Calculations on Y2C2HCl (C2/m, No. 12) with r2SCAN+rVV10 yield a formation energy of -1.08 eV/atom.